Computed values

HSE06 ΔSCF on r²SCAN+rVV10 geometries run on dried amorphous SiO2, with strained, exposed Si and 1.4 free OH per nm², O atom (bonded to H and C, and to Si of the surface) of intact adsorbed iPrOH, coverage 0.69 per nm² (remark: its lab check passed, but had no case like this; one small patch, and a learned potential made the glass; the surface is metastable, as it has a lower form; at best metastable, as a reacted form is lower) finished: O 1s BE (vs. E_vac of the adsorbate-free surface, one-point calibration to experiment) = 541.07 eV, O 1s chemical shift referenced to the substrate's own O 1s line = 2.91 eV
HSE06 ΔSCF on r²SCAN+rVV10 geometries run on amorphous HfO2 surface at a coverage of 6.7 OH per nm², surface O atom (bonded to 3 Hf; 3.4 Å below the surface's top heavy atom; one of 6 alike) (remark: its lab check passed, but had no case like this; one small patch, and a learned potential made the glass) finished: O 1s XPS binding energy on the vacuum scale with single-line experimental calibration = 534.42 eV, O 1s chemical shift referenced to the substrate's own O 1s line = 0.07 eV
HSE06 ΔSCF on r²SCAN+rVV10 geometries run on hydroxyl-terminated α-Al2O3(0001) at a bridging OH coverage of 15.3 nm⁻², surface O atom (bonded to H and 2 Al, and to Ga of the adsorbate; donating 2 H bonds to O; level with the adsorbate-free surface's top heavy atom) beside intact adsorbed GaCl, surface concentration Γ = 0.73 nm⁻² (remark: its lab check passed, but had no case like this; partly dissociated, with a bond stretched by over 18%) finished: O 1s BE (vs. E_vac of the adsorbate-free surface, one-point calibration to experiment) = 535.63 eV, O 1s chemical shift referenced to the substrate's own O 1s line = 1.47 eV
HSE06 ΔSCF on r²SCAN+rVV10 geometries run on amorphous InGaZnO4 with 6.9 OH per nm², surface O atom (bonded to H and Ga, and to Mg of the adsorbate; accepting an H bond from O; 0.8 Å below the adsorbate-free surface's top heavy atom) beside the adsorbed product of the step O-Mg(C5H5)* + H2O → O-Mg(OH)* + CpH (earlier: MgCp2 binds at O-H and loses Cp as CpH), coverage 0.86 per nm² (remark: its lab check passed, but had no case like this; one small patch, and a learned potential made the glass; the surface is metastable, as it has a lower form; the product may have lower forms) finished: O 1s BE (vs. E_vac of the adsorbate-free surface, one-point calibration to experiment) = 537.52 eV, O 1s chemical shift referenced to the substrate's own O 1s line = 2.98 eV